Simulation summary

[DFT (LDA)] CsAlBr4 (Pnma), (001) surface, 10.3 Å film (remark: doubtful: it includes the strain energy of another functional's geometry): surface energy γ = 0.08 J m⁻²
[PET-OMat-S (machine-learned potential)] IrPd2NiGe2 (P4/nmm), (100) surface, 7.4 Å film: surface energy γ = 1.26 J m⁻²
[PBE+D3(BJ)] Au9HgSn2(100) surface (C2, monoclinic), d_slab = 8.7 Å (remark: doubtful: it includes the strain energy of another functional's geometry): surface energy γ = 1.02 J m⁻²
[DFT (r2SCAN)] IrRhAl2(110) surface (P4/mmm, tetragonal), d_slab = 6.3 Å: surface energy γ = 2.13 J m⁻²